Computed values

r2SCAN+U predicts that NiCuF₄ (space group Pc, no. 7) has a calculated band gap of 1.3 eV.
r2SCAN meta-GGA predicts that Cu₃Ni₁₂Mo (space group P4/mmm, no. 123) has a ΔHf of 0.0 eV/atom.
r2SCAN meta-GGA predicts that Sn₂GaV₂ (space group Cmce, no. 64) has a L* of 78, a CIELAB red-green coordinate a* of 0.00, a b* of 3 and a C*ab of 3.
r2SCAN + spin-orbit coupling predicts that collinsite (Ca₂Mg(PO₄)₂·2H₂O) has a SOC-corrected r2SCAN band gap of 6.35 eV.
r2SCAN meta-GGA predicts that IrRh₂Nb (space group P4/mmm, no. 123) has a volume of 15 Å³ per atom.
r2SCAN meta-GGA gives RaSeF₆ (space group R3̄m, no. 166) a ΔE_hull of 31 meV atom⁻¹, an atomisation energy per atom of 3.81 eV/atom, a theoretical density of 5.54 g/cc and an energy of formation including the spin-orbit interaction of -2.651 eV/atom.
r2SCAN meta-GGA gives CaLa3Fe (space group Pm-3m) a D(EF) of 0.95 per eV per atom.
r2SCAN meta-GGA predicts that RhMg₁₁Ca (space group C2/m, no. 12) has a plasma energy ħω_p of 4.31 eV, a √⟨v_F²⟩ of 5.65 ×10⁵ m/s, a λ × ρ0 of 16.4 ×10⁻¹⁶ Ω m², a ħω_p,min of 4.02 eV, a ħω_p (max) of 4.53 eV and a best-axis ρλ of 15.3 ×10⁻¹⁶ Ω m².
r2SCAN meta-GGA predicts that Zn₂Au₄Mn (space group I4/mmm, no. 139) has a first-neighbor distance r(Au–Zn) of 2.73 Å and a first-neighbor distance r(Mn–Au) of 2.73 Å.
r2SCAN shifted to the HSE06 gap predicts that FrIO3 (space group R3m) has a RI (long-wavelength limit) of 1.85, an ε∞ of 3.42, a real part of the complex refractive index at 589 nm of 1.89, a Δn (long-wavelength limit) of 0.158, a birefringence Δn at 589 nm of 0.177 and an Abbe number of 29.
r2SCAN meta-GGA predicts that NaScW2O8 (space group P2/c) has a 3d orbital population per Sc atom (occupied states) of 1.1, an occupied Sc 3d band center relative to the valence band maximum of -2.64 eV, a 5d orbital population per W atom (occupied states) of 3.0, an occupied W 5d band center relative to the valence band maximum of -3.85 eV, a 2p orbital population per O atom (occupied states) of 4.9 and an occupied O 2p band center relative to the valence band maximum of -2.13 eV.
r2SCAN meta-GGA gives half-Heusler ScNiBi (space group F-43m) a 6p orbital population per Bi atom (occupied states) of 3.9 and an occupied Bi 6p band center relative to the valence band maximum of -3.57 eV.
r2SCAN+U predicts that BaNdCuO2(BO3) (space group P4bm) has an average Bader charge of Ba of 1.59 e, an average Bader charge of Nd of 2.24 e, an average Bader charge of Cu of 1.13 e, an average Bader charge of B of 2.40 e and an average Bader charge of O of -1.47 e.
r2SCAN meta-GGA predicts that Zn₂Rh₄VGe (space group P4/mmm, no. 123) has an incompressibility of 212 GPa.
r2SCAN+U predicts that Ni₂RaF₆ (space group P3̄1m, no. 162) has an effective mass of electrons in the (001) plane of 28 m_0 and an electron effective mass along [001] of 19 m_0.
r2SCAN meta-GGA predicts that V₂Sr₃S₈ (space group R3̄m, no. 166) has an incompressibility of 45 GPa.
r2SCAN+rVV10 gives alpha-InCl an elastic modulus c11 of 25.4 GPa, an elastic modulus c12 of 17.9 GPa and an elastic modulus c44 of 8.0 GPa.
r2SCAN+rVV10 gives C₆H₁₂N₂O₈S₂ (space group P1̄, no. 2) a hole effective mass at 3° from the a axis of 5.1 m_0 and a mh* (15° from b) of 50 m_0.
r2SCAN+rVV10 predicts that Y5AsTe5 (space group C2/m) has an absorptive part of the interband relative permittivity at 3 eV of 7.3 and an absorptive part of the interband relative permittivity at 5 eV of 8.3.
r2SCAN+rVV10 gives BiBaSb (space group Cmcm, no. 63) a Ba-5d N(EF) per eV per Ba atom of 0.14, a Bi-6s N(EF) per eV per Bi atom of 0.025, a Bi-6p N(EF) per eV per Bi atom of 0.34, a Sb-5s N(EF) per eV per Sb atom of 0.016 and a Sb-5p N(EF) per eV per Sb atom of 0.22.
r2SCAN meta-GGA gives Sc2Zn6Ge3 (space group P-62m) a mean atoms-in-molecules (AIM) basin volume for Sc of 12.7 Å³, a mean atoms-in-molecules (AIM) basin volume for Zn of 15.0 Å³ and a mean atoms-in-molecules (AIM) basin volume for Ge of 23.0 Å³.
r2SCAN+rVV10 predicts that Rb₂AsH (space group Cmcm, no. 63) has an E(VB) − E(VB−1) of 0.00 eV.
r2SCAN meta-GGA predicts that Rh₄La₅ (space group Pnma, no. 62) has an elastic modulus c44 of 18.2 GPa, an elastic modulus c55 of 14.8 GPa and an elastic modulus c66 of 15.2 GPa.
r2SCAN+U predicts that Sr4EuCl10 (space group I4/mmm) has a mean local plus induced spin moment per Eu atom of 6.97 Bohr magnetons.